Computed values

crystal; space group; theory; wavelength of the reflectance dip [nm]; R_min at the reflectivity dip [%]
trigonal AgCuGa2Y2; No. 156; r²SCAN; 420; 33